FeTa₅ (No. 123) was studied in DFT (PBEsol), where its stiffness matrix element C13 equals 168.5 GPa, its stiffness matrix element C33 equals 297.7 GPa, its stiffness matrix element C44 equals 72.95 GPa, its largest atomic spin magnetic moment equals 0.806 μB, its ν_VRH equals 0.356 and its longitudinal wave velocity of the polycrystalline aggregate equals 4.367 km/s.

CoCrMn₁₄ (No. 123) (at 16 GPa) was studied in r²SCAN-L, where its electronic DOS in a window of about ±0.4 eV centered on the Fermi energy equals 1.342 states/eV per atom.

Within PET-OMat-S (machine-learned potential), SnIn₇Au₄Rh₂ (No. 6) is found to have a formation energy of -0.2 eV atom⁻¹.

Within OFR2, Mo₄TaSc (No. 12) is found to have an electronic DOS in a window of about ±0.2 eV centered on the Fermi energy of 0.754 states/eV per atom.

Within SCAN, Al₄Ni₂CoIr (No. 107) (remark: doubtful: it includes the strain energy of another functional's geometry) is found to have a formation energy of -0.8 eV atom⁻¹.

Within DFT-LDA, TiNi2Al (P4/mmm) is found to have an electronic DOS in a window of about ±0.2 eV centered on the Fermi energy of 0.896 states/eV per atom and a mean magnitude of the group velocity on the Fermi surface of 3.057 10⁵ m/s.

Within DFT (PBEsol), PtNa₂F₆ (No. 164) is found to have an orientationally averaged effective hole mass (harmonic average) of 3.299 m_e.

Ni8Mg (I4/mmm) was studied in SCAN+rVV10, where its electronic DOS in a window of about ±0.2 eV centered on the Fermi energy equals 0.969 states/eV per atom, its spin polarization near E_F equals -66.57 % and its largest atomic spin magnetic moment equals 0.645 μB.

Within PBEsol+D3(BJ), C₄H₆N₂Se₃ (No. 14) is found to have a calculated lowest direct bandgap of 2.304 eV.

Within rev-vdW-DF2, Pt₂ZrSe₆ (No. 12) (-2.4% biaxial strain in the (001) plane) (remark: doubtful) is found to have an electron effective mass of 0.38 m_e.

RhLiRbF₆ (No. 149) was studied in SevenNet-0 (machine-learned potential), where its bulk elastic modulus equals 26 GPa.

Within BEEF-vdW, CCl₃F₃Ge (No. 12) is found to have a calculated bandgap energy of 4.8 eV.